[r2SCAN+rVV10] amorphous SiO2 surface carrying 4.1 × 10¹⁴ OH/cm², band of the Si-O stretch of OH bonded to Si (mixed with the motion of the slab's own bonds; the higher in wavenumber of 2 such; one mode per cell) at the reacting site before the step O-H* + O-HfCl3* → (O)2HfCl2* + HCl (earlier: HfCl4 binds at O-H and loses Cl as HCl), supercell cross-section 1.5 nm² (remark: such values missed their lab check in r2SCAN+rVV10; one small patch, and a learned potential made the glass): harmonic vibrational frequency = 1052 cm-1, harmonic wavenumber after deuteration (H → D) = 1019 cm-1
[HSE06 at r2SCAN's lattice] diamond cubic Si [Fd-3m], Bi on Si's site next to interstitial N, charge +1, Cs symmetry, local vibrational mode: the 2nd highest of 3: ω_harm (64-site cell, 1 k-point) = 787 cm-1
[PBEsol at r2SCAN's lattice] β-N4Si3, C-O pair (C_{Si}–O_{N}), charge -2, C1 symmetry, local vibrational mode: the 2nd highest of 2 found about its light atoms, in a phonon gap (remark: its lab check passed, but had no case like this; may lie within the host's longitudinal optical band): harmonic frequency = 748 cm-1
[PBEsol at r2SCAN's lattice] monoclinic HfO2 [P21/c], N on O's site next to interstitial H, charge +2, at a 3-fold site of O, C1 symmetry, local vibrational mode: the 2nd highest of 3, a bend or wag of H across its bond to N: harmonic frequency = 1399 cm-1
[rev-vdW-DF2] Ge(110) surface with all other sites capped by H, band of the symmetric Ge-H stretch of GeH3 bonded to Ge (one mode per cell) at the reacting site before the step GeH3* → GeH* + H2(g) (at two bonded surface atoms (Ge-GeH3 and Ge-H)), supercell cross-section 1.4 nm²: harmonic vibrational frequency = 2030 cm-1
[HSE06 at r2SCAN's lattice] α-Al2O3, C-O pair (C_{Al}–O_{i}), charge +1, C1 symmetry, local vibrational mode: the highest of 4, mainly a stretch of O-C (remark: its lab check passed, but had no case like this): harmonic frequency = 1185 cm-1